Simulation summary

rhombohedral Sr3YRhO6 (R-3c, rhombohedral) was studied in r2SCAN, where its ⟨V_Bader⟩(Sr) equals 16.2 Å^3, its ⟨V_Bader⟩(Y) equals 12.9 Å^3, its ⟨V_Bader⟩(Rh) equals 11.5 Å^3 and its ⟨V_Bader⟩(O) equals 13.9 Å^3.

pyrochlore Hg2Os2O7 was studied in r2SCAN, where its ⟨V_Bader⟩(Hg) equals 17.9 Å^3, its ⟨V_Bader⟩(Os) equals 10.6 Å^3 and its ⟨V_Bader⟩(O) equals 11.3 Å^3.

Within r2SCAN, tetragonal Ba2AgGa3Ge4 (P-4m2, tetragonal) is found to have a ⟨V_Bader⟩(Ba) of 26.0 Å^3, a ⟨V_Bader⟩(Ag) of 21.8 Å^3, a ⟨V_Bader⟩(Ga) of 19.4 Å^3 and a ⟨V_Bader⟩(Ge) of 24.2 Å^3.

Within r2SCAN, monoclinic Ag3In2Sn2 (C2/m, monoclinic) is found to have a ⟨V_Bader⟩(Ag) of 21.1 Å^3, a ⟨V_Bader⟩(In) of 23.3 Å^3 and a ⟨V_Bader⟩(Sn) of 26.3 Å^3.

Within r²SCAN+U, rhombohedral BiCr3(BO3)4 (R32, rhombohedral) is found to have a ⟨V_Bader⟩(Bi) of 16.8 Å^3, a ⟨V_Bader⟩(Cr) of 7.7 Å^3, a ⟨V_Bader⟩(B) of 1.5 Å^3 and a ⟨V_Bader⟩(O) of 12.6 Å^3.

monoclinic (C3H6O)(Br2) (C2/c, monoclinic) was studied in r²SCAN+rVV10, where its ⟨V_Bader⟩(C) equals 9.0 Å^3, its ⟨V_Bader⟩(H) equals 6.7 Å^3, its ⟨V_Bader⟩(O) equals 15.9 Å^3 and its ⟨V_Bader⟩(Br) equals 34.7 Å^3.

Zr7O8N4 (P-1) was studied in r2SCAN, where its ⟨V_Bader⟩(Zr) equals 10.5 Å^3, its ⟨V_Bader⟩(O) equals 12.9 Å^3 and its ⟨V_Bader⟩(N) equals 14.4 Å^3.

C14H12N6O6Zn (P21/c) was studied in r²SCAN+rVV10, where its ⟨V_Bader⟩(Zn) equals 9.0 Å^3, its ⟨V_Bader⟩(C) equals 8.5 Å^3, its ⟨V_Bader⟩(O) equals 15.6 Å^3, its ⟨V_Bader⟩(N) equals 13.6 Å^3 and its ⟨V_Bader⟩(H) equals 3.9 Å^3.